Q: What does RPBE give for substitutional Fe solute on the Co site at the core of a basal-slip ⟨a⟩ edge dislocation in Co in P6₃/mmc, hexagonal (b = 1/3⟨11-20⟩, line direction ⟨1-100⟩, slip plane (0001), one defect per 8.7 Å of dislocation line)?
A: The Fe nearest-neighbour distance in bulk is 2.52 Å, the Löwdin atomic charge on Fe (bulk) is 0.27 e and the Hirshfeld magnetic moment of Fe in the bulk is 2.56 μB.

Q: What does r²SCAN give for Fe substituting for Ti at the I2 intrinsic stacking fault on (0001) in Ti in P6₃/mmc, hexagonal (remark: this method probably overstates the magnetism)?
A: The d_min(Fe–X) at the site nearest the fault plane, X = any neighboring atom is 2.845 Å, the nearest-neighbor distance of Fe far from the fault is 2.828 Å and the relaxation volume far from the fault is -5.2 Å^3.

Q: What does r²SCAN give for Fe replacing Ga at a mixed edge–screw threading dislocation with an a+c Burgers vector in GaN in P6₃mc, hexagonal (slip vector 1/3⟨11-23⟩, slip plane (1-100), line sense [0001], minimum-energy core found, single defect in a cell 10.4 Å long along the line)?
A: The d_min(Fe–X) in bulk, X = any neighboring atom, charge state 0 is 1.97 Å, the Löwdin partial charge of Fe in the bulk for the 0 charge state is 1.57 e, the Hirshfeld μ(Fe), bulk site, charge state 0 is 3.91 μB and the relaxation volume in the bulk, charge state 0 is 0.9 Å^3.

Task: estimate the r²SCAN result for Ga-site Fe in the core of the 30° Ga-core Shockley partial in GaAs in F-43m, cubic (Burgers vector 1/6⟨112⟩, line along ⟨110⟩, glide plane (111), core structure: glide set, with its core atoms paired along the line, one defect per 16.0 Å of line).
Answer: distance between Fe and its closest neighboring atom at the core, charge +1 2.37 Å, q_Löwdin(Fe) at the dislocation core, defect charge q = +1 0.92 e, Hirshfeld magnetic moment of Fe at the dislocation core in charge state +1 3.38 μB, lowest-energy site to core center distance (q = +1) 0.7 Å and excess Voronoi volume of its most stable site in the clean dislocation core, for charge state +1 -1.0 %

Q: What does r²SCAN give for Fe_i at the 30° Shockley partial in Si in Fd-3m, cubic (Burgers vector 1/6⟨112⟩, line along ⟨110⟩, glide plane (111), core structure: glide set, with its core atoms paired along the line, one defect per 15.4 Å of line)?
A: The d_min(Fe–X) in bulk, X = any neighboring atom, charge state +1 is 2.41 Å, the Löwdin partial charge of Fe in the bulk for the +1 charge state is 0.77 e and the Hirshfeld μ(Fe), bulk site, charge state +1 is 2.46 μB.